Formula & Space group & Functional & Result \\
\hline
Li$_{2}$MnO$_{6}$P & P4$_{2}$/m & r²SCAN+U & net magnetic moment μ 0.00 μ_B/atom \\
Cl$_{3}$CsGeSr$_{3}$ & Pm$\bar{3}$m & HSEsol & enthalpy of formation -1.72 eV atom⁻¹ \\